First-principles data

When a sheet of Sc4SeS5 is calculated with HSEsol, the calculated band gap is 2.08 eV.
When the (010) surface of CaPbF4 [P21/m] (7.5 Å film) is calculated with HSE06@PBE, the calculated band gap is 6.11 eV.
When the (10-10) surface of 4H-SiC [P63mc] (10.7 Å film, hydrogen-capped) is calculated with HSE06 hybrid DFT, the calculated band gap is 3.57 eV. Measurements on bulk SiC (4H, P63mc) find a band gap of 3.23 eV (indirect).
We ran HSE06 hybrid DFT on ordered Mg0.5Cd0.5O [#156] and found that its calculated band gap is 2.24 eV.
We ran DFT (PBE) on the (010) ZrGeSi surface [#43] (11.4 Å film) and found that its calculated band gap is 0.00 eV.
When Hf2Zr2TiWN6 [#5] is calculated with LAK, the calculated band gap is 0.00 eV.
When the (11-20) surface of Mg3ZnO4 [P3m1] (6.4 Å film) is calculated with PBE0@PBE, the calculated band gap is 4.93 eV.
When InGaAlP3 [Imm2] is calculated with DFT (PBEsol), the calculated band gap is 1.42 eV.